## SiMeCl3 adsorbed on bare Ge(100), with buckled dimers (p(2×2)), coverage 0.78 per nm², intact
HSE06-D3//r2SCAN+rVV10 results
remark: the same calculation in r2SCAN+rVV10 missed its lab check; at best metastable, as a reacted form is lower in r2SCAN+rVV10
adsorption energy (negative if bound): -0.67 eV

## RuCp2 adsorbed on bare β-Si3N4(0001), coverage 0.67 per nm², intact
RPA@PBEsol//r2SCAN+rVV10 results
remark: not checked against measurements; partly dissociated, with a bond stretched by over 18%; the surface is metastable, as it has a lower form
adsorption energy (negative if bound): -2.25 eV

## C2H4* on CO-precovered Ir(111), 3.9 CO nm⁻², 1.03 nm² cell
optB88-vdW//rev-vdW-DF2 results
remark: the same calculation in rev-vdW-DF2 missed its lab check on clean surfaces
adsorption energy (negative if bound): -1.14 eV
change in adsorption energy from the clean surface (positive if weaker): 0.21 eV

## NH2 on Si(100)-(2×1) with each dimer atom capped by a single F, coverage 0.85 per nm², intact
HSE06-D3//r2SCAN+rVV10 results
remark: not checked against measurements; at best metastable, as a reacted form is lower in r2SCAN+rVV10; a bond of the surface opens
adsorption energy (negative if bound): -2.45 eV

## NH3 on fluorinated monoclinic HfO2(-111) with 18.3 F/nm², coverage 0.76 per nm², intact
RPA+rSE@PBEsol//r2SCAN+rVV10 results
remark: not checked against measurements; the surface is metastable, as it has a lower form; a bond of the surface opens
adsorption energy (negative if bound): -1.38 eV

## CH(CH3)CH2CH2CH2CH2 ring adsorbed on Al/Sc-terminated Al3Sc(111)
r2SCAN+rVV10//rev-vdW-DF2 results
remark: the same calculation in rev-vdW-DF2 missed its lab check
adsorption energy (negative if bound): -0.53 eV
formation energy (against CH4(g) and H2(g)): 4.02 eV

## BCl3 adsorbed on amorphous Si2N2O with 1.7 NH2, 3.4 OH and 3.4 NH per nm², coverage 0.85 per nm², intact
HSE06-D3//r2SCAN+rVV10 results
remark: not checked against measurements; one small patch, and a learned potential made the glass; the surface is metastable, as it has a lower form; a bond of the surface opens
adsorption energy (negative if bound): -1.58 eV

## SiH3/NiAl(110) adsorption system with a bare substrate, coverage 1.08 per nm², intact
RPBE results
remark: the same calculation in r2SCAN+rVV10 missed its lab check
adsorption energy (negative if bound): -2.07 eV

## 2,2,6,6-tetramethyl-3,5-heptanedione (enol) adsorbed on dried amorphous SiO2, with strained, exposed Si and 1.4 free OH per nm², coverage 0.34 per nm², intact
RPBE-D3//r2SCAN+rVV10 results
remark: the same calculation in r2SCAN+rVV10 missed its lab check; one small patch, and a learned potential made the glass; the surface is metastable, as it has a lower form
adsorption energy (negative if bound): -1.59 eV

## HfF4 on the fully Si–OH terminated 4H-SiC(0001) surface, coverage 1.02 per nm², intact
RPBE-D3//r2SCAN+rVV10 results
remark: not checked against measurements; an idealized termination
adsorption energy (negative if bound): -1.10 eV

## Ru(EtCp)2 adsorbed on W(110), with half a layer of O in threefold hollows (2×1), coverage 0.88 per nm², intact
vdW-DF2 results
remark: not checked against measurements
adsorption energy (negative if bound): -0.77 eV

## SiO/NiSi2(111) (Si-terminated)
r2SCAN+rVV10//rev-vdW-DF2 results
remark: the same calculation in rev-vdW-DF2 missed its lab check
adsorption energy (negative if bound): -2.98 eV
formation energy (against H2O(g), SiH4(g) and H2(g)): -1.23 eV

## trisilylamine adsorbed on bare β-Ga2O3(010), coverage 0.73 per nm², intact
HSE06-D3//r2SCAN+rVV10 results
remark: not checked against measurements; the surface is metastable, as it has a lower form; at best metastable, as a reacted form is lower in r2SCAN+rVV10
adsorption energy (negative if bound): -2.32 eV

## SiCl2/Ni(111)
rev-vdW-DF2 results
remark: this method missed its lab check
adsorption energy (negative if bound): -2.85 eV
formation energy (against HCl(g), SiH4(g) and H2(g)): -3.05 eV

## CO adsorbed on Ru(0001) with an Cl precoverage of 5.9 nm⁻², 1.02 nm² cell
RPBE//rev-vdW-DF2 results
remark: the same calculation in rev-vdW-DF2 missed its lab check on clean surfaces
adsorption energy (negative if bound): -1.50 eV
change in adsorption energy from the clean surface (positive if weaker): 0.15 eV

## atomic Cl adsorbed on GaN(10-10), with one F on each top Ga and one H on each top N, coverage 1.01 per nm²
RPBE-D3//r2SCAN+rVV10 results
remark: not checked against measurements
adsorption energy (negative if bound): -0.34 eV
adsorption energy (against half a free Cl2 molecule): 0.95 eV